First-principles data

formula  system  method  H-Si distance at the transition state (a bond that the reaction forms) [Å]  C-H distance at the transition state (a bond that the reaction breaks) [Å]  lower bound on the transition state's imaginary frequency [cm-1]
otherwise H-covered 3C-SiC(001)-2×1  reaction CH3* → CH2* + H* (decomposition of an adsorbed fragment; the group's H moves to a surface Si atom that is bonded to its site) at the two atoms of one dimer (Si-CH3 and bare Si), 1.52 nm² cell  r2SCAN+rVV10  1.73  1.60  1800